| crystal | symmetry | system | method | remark | result |
|---|---|---|---|---|---|
| Bi2BaO6 | P-31m | - | DFT-PBEsol | - | V/N 17.3 Å³/atom |
| ordered Sr0.5Ca0.5Sn3(10-11) | R-3m | d_slab = 11.5 Å | DFT-r2SCAN | - | avg. NN distance rNN 3.150 Å; distance between the top and bottom atomic planes of the slab 9.883 Å; minimum distance between any two atoms 3.028 Å |
| Zr3HfSb2P2 | P3m1 | Br_P (next to 3 Hf and 3 Zr), on 1 of 8 sublattice sites | rev-vdW-DF2 | - | DOS near EF (about ±0.4 eV) 0.305 states/eV per atom |
| NbZrSb(100) | Pnma | d_slab = 11.0 Å | DFT-r2SCAN | - | surface energy 2.19 J/m2 |
| PbCaBa | Pnma | Bi_Pb, on 1 of 8 sublattice sites | vdW-DF-cx | doubtful: it includes the strain energy of another functional's geometry | substitution energy -0.63 eV |
| K3F2Br(100) | Immm | d_slab = 10.7 Å | r2SCAN+SOC | doubtful: it includes the strain energy of another functional's geometry | surface energy 0.32 J/m2 |
| Ga2InScN4(010) | C2/m | d_slab = 6.3 Å | DFT (LDA) | - | VBM depth below vacuum 4.71 eV |
| YNaP2O7 | P21 | Sb_P (site 1 of 2), on 1 of 8 sublattice sites | DFT-HSE06 | - | unit-cell parameter a 7.147 Å; lattice parameter b 5.478 Å; c lattice constant 8.794 Å; ⟨d⟩ from the doped site to its 4 NNs 1.858 Å; ΔV/V (per-atom volumes) 3.177 % |
| AuPdV | I4mm | - | DFT-r2SCAN | - | formation energy from the elements -0.14 eV atom⁻¹ |
| PdSrSb(100) | I41md | d_slab = 9.0 Å | DFT-PBEsol | - | DOS near EF (about ±0.2 eV) 0.634 states/eV per atom |
| Co2RhFe | I-4m2 | - | DFT-PBEsol | - | polycrystalline P-wave velocity 5.568 km s⁻¹; aggregate shear-wave velocity VS 3.153 km s⁻¹; elastic-constant Debye temperature TD 462.5 K |
| InSc4Y2N7 | Imm2 | neutral In_Y (site 2 of 2), vs. pure elements, 28 atoms/cell | PET-OMAD-S (machine-learned potential) | - | E_f 3.97 eV |
| Al2GaPSb2(010) | Cm | d_slab = 8.4 Å | DFT-PBEsol | - | EA 4.23 eV |
| CaZnGe | P-62m | (10-10) surface, 6.0 Å film | DFT-PBEsol | - | surface energy 1.19 J/m2 |
| SnPbSSe(010) | P21/m | d_slab = 8.4 Å | DFT-r2SCAN | - | EA 3.38 eV |
| FeMgRb2H6(11-20) | P-3m1 | d_slab = 11.9 Å | DFT-r2SCAN | - | EA 1.41 eV |
| ZnCuIr2 | P4mm | - | DFT-PBEsol | - | C13 179.9 GPa; C33 227.9 GPa; C44 118.4 GPa; Poisson's ratio (Voigt–Reuss–Hill average) 0.302; polycrystalline P-wave velocity 4.701 km s⁻¹; aggregate shear-wave velocity VS 2.502 km s⁻¹ |
| AuCuCs2Br6(100) | I4/mmm | d_slab = 11.3 Å | DFT-r2SCAN | - | surface energy 0.13 J/m2 |
| Cr3Si-type AlMo3 | - | Co_Mo, 16.7% Co substitution | DFT-r2SCAN | - | unit-cell parameter a 4.897 Å; ⟨d⟩ from the doped site to its 14 NNs 2.842 Å; ΔV/V (per-atom volumes) -2.969 % |
| ordered CdSe0.6Te0.4 | Cm | P_Te (site 1 of 2), on 1 of 6 sublattice sites | DFT-HSE06 | doubtful: it includes the strain energy of another functional's geometry | substitution energy 1.91 eV |
| SnMg3STe3 | Cm | - | WC | - | V/N 25.8 Å³/atom |
| ordered Ge0.25Si0.75 | Pmmn | - | DFT-HSE06 | - | theoretical minimum vertical band gap 1.229 eV |
| CaHSBr(11-20) | P63mc | d_slab = 8.7 Å | DFT-r2SCAN | - | EA 1.88 eV |
| HfNH(110) | F-43m | d_slab = 10.4 Å | DFT (LDA) | - | EA 3.03 eV |
| ZnSb2Te | R3m | Se_Te, on 1 of 7 sublattice sites | r2SCAN+D4 | - | substitution energy -0.46 eV |
| NiK2O2(110) | I4/mmm | d_slab = 5.5 Å | DFT-HSE06 | - | VBM depth below vacuum 5.11 eV |
| Pt2In3 | C2/m | - | HISS | - | theoretical bandgap energy 0.00 eV |
| ZnNaSb | P4/nmm | neutral Na_i, biaxial ε∥ = -1.5% on (001), 24 atoms/cell | DFT-PBEsol | - | DOS near EF (about ±0.4 eV) 0.165 states/eV per atom |
| AuIn2Sn2Sb | R-3m | (11-20) surface, 10.8 Å film | r2SCAN+SOC | doubtful | DOS near EF (about ±0.2 eV) 0.485 states/eV per atom |
| WNb2TaS8 | P-6m2 | P_S (site 3 of 4), on 1 of 32 sublattice sites | r2SCAN+rVV10+SOC | doubtful: the cells may differ in a second way, such as a distortion that only some of them made, so their differences needn't come from the stated change | DOS near EF (about ±0.4 eV) 0.477 states/eV per atom |
| Ti3FeIr2 | P4/mmm | - | DFT-PBEsol | - | V/N 13.9 Å³/atom |
| ordered Hf0.8Ti0.2Zn(101) | P4/mmm | d_slab = 9.5 Å | DFT-HSE06 | - | theoretical bandgap energy 0.00 eV |